{"formula": "amorphous SiO2 with 4.1 OH per nm²", "case": "reaction O-H* + Si(nPr)Cl3 → O-Si(nPr)Cl2* + HCl (first ligand exchange), 1.45 nm² cell", "xc": "r2SCAN+rVV10", "remark": "one patch of a glass that a learned potential made", "Bader atomic charge Q(Si) of the reacting atom in the transition-state structure [e]": 2.93, "Bader atomic charge Q(Cl) of the reacting atom in the transition-state structure [e]": -0.76}